Calculated properties

Compound & Symmetry & Case & Method & Result \\
\hline
ordered Cd0.6Hg0.4S0.8Se0.2 & R3m & - & DFT-PBEsol & c44 13.95 GPa; isotropic Poisson ratio (VRH) 0.373; longitudinal sound speed in the polycrystalline material 3.625 km s⁻¹; aggregate shear-wave velocity VS 1.631 km s⁻¹; Debye temperature ΘD from the average sound velocity 185.8 K \\
AuNi2Pt3 & P4/mmm & - & EAM (force field) & c44 59.69 GPa; isotropic Poisson ratio (VRH) 0.400; longitudinal sound speed in the polycrystalline material 3.796 km s⁻¹; aggregate shear-wave velocity VS 1.548 km s⁻¹; Debye temperature ΘD from the average sound velocity 217.7 K \\
Y4SbS3 & I4/mmm & - & PET-MAD-S 1.6 (machine-learned potential) & c44 27.63 GPa; isotropic Poisson ratio (VRH) 0.273; longitudinal sound speed in the polycrystalline material 5.261 km s⁻¹; aggregate shear-wave velocity VS 2.941 km s⁻¹; Debye temperature ΘD from the average sound velocity 340.6 K \\
Mg6CuGa2 & P-62m & - & PET-OMat-S (machine-learned potential) & c44 24.02 GPa; isotropic Poisson ratio (VRH) 0.272; longitudinal sound speed in the polycrystalline material 5.063 km s⁻¹; aggregate shear-wave velocity VS 2.835 km s⁻¹; Debye temperature ΘD from the average sound velocity 349.7 K \\
AuScO2 & R-3m & - & MACE-MPA-0+D3(BJ) (machine-learned potential) & c44 13.66 GPa; isotropic Poisson ratio (VRH) 0.381; longitudinal sound speed in the polycrystalline material 4.560 km s⁻¹; aggregate shear-wave velocity VS 2.002 km s⁻¹; Debye temperature ΘD from the average sound velocity 280.1 K \\
CuIr2Ag & P4/mmm & - & DFT-HSE06 & c44 64.98 GPa \\
Pt2VNb & P4/mmm & - & PET-OMat-S (machine-learned potential) & c44 136.7 GPa; isotropic Poisson ratio (VRH) 0.279; longitudinal sound speed in the polycrystalline material 5.167 km s⁻¹; aggregate shear-wave velocity VS 2.860 km s⁻¹; Debye temperature ΘD from the average sound velocity 381.2 K \\
PbSrNa2Br6 & R3 & - & PET-OMAD-S (machine-learned potential) & c44 7.85 GPa; isotropic Poisson ratio (VRH) 0.357; longitudinal sound speed in the polycrystalline material 2.546 km s⁻¹; aggregate shear-wave velocity VS 1.199 km s⁻¹; Debye temperature ΘD from the average sound velocity 125.4 K \\
Mg2NiAu & Fm-3m & - & DFT-PBEsol & c44 68.51 GPa; free-carrier plasma energy averaged over all directions 7.181 eV; ρ0λ averaged over transport directions 8.282 10⁻¹⁶ Ω m²; isotropic Poisson ratio (VRH) 0.368 \\
AlScCu2O4 & R-3m & m/n superlattice, m = 1, n = 1 & PET-MAD-S 1.6 (machine-learned potential) & c44 32.18 GPa; isotropic Poisson ratio (VRH) 0.325; longitudinal sound speed in the polycrystalline material 7.194 km s⁻¹; aggregate shear-wave velocity VS 3.660 km s⁻¹; Debye temperature ΘD from the average sound velocity 543.8 K \\
TeO3 (tellurium(VI) oxide) & R-3c & under 2 GPa & DFT-PBEsol & c44 168.4 GPa; isotropic Poisson ratio (VRH) 0.140; longitudinal sound speed in the polycrystalline material 6.218 km s⁻¹; aggregate shear-wave velocity VS 4.022 km s⁻¹; Debye temperature ΘD from the average sound velocity 583.1 K \\
V2AgGa & P4/mmm & - & MACE-MPA-0 (machine-learned potential) & c44 91.93 GPa; isotropic Poisson ratio (VRH) 0.377 \\
CdNa2GeSe4 & I-42m & - & PET-OMat-S (machine-learned potential) & c44 5.75 GPa; isotropic Poisson ratio (VRH) 0.338; longitudinal sound speed in the polycrystalline material 2.723 km s⁻¹; aggregate shear-wave velocity VS 1.348 km s⁻¹; Debye temperature ΘD from the average sound velocity 153.6 K \\
BiCsSeTe & R3m & - & PET-MAD-S 1.6 (machine-learned potential) & c44 19.11 GPa; isotropic Poisson ratio (VRH) 0.275; longitudinal sound speed in the polycrystalline material 2.829 km s⁻¹; aggregate shear-wave velocity VS 1.576 km s⁻¹; Debye temperature ΘD from the average sound velocity 155.7 K \\
B2Al3P3Sb2 & R3m & - & PET-OMAD-S (machine-learned potential) & c44 37.83 GPa; isotropic Poisson ratio (VRH) 0.294; Vickers hardness predicted by an empirical model 5.867 GPa; longitudinal sound speed in the polycrystalline material 5.958 km s⁻¹; aggregate shear-wave velocity VS 3.216 km s⁻¹; Debye temperature ΘD from the average sound velocity 397.7 K \\
AlPdMg2 & P63/mmc & - & PET-OMat-S (machine-learned potential) & c44 43.57 GPa; isotropic Poisson ratio (VRH) 0.261; longitudinal sound speed in the polycrystalline material 5.666 km s⁻¹; aggregate shear-wave velocity VS 3.223 km s⁻¹; Debye temperature ΘD from the average sound velocity 405.1 K \\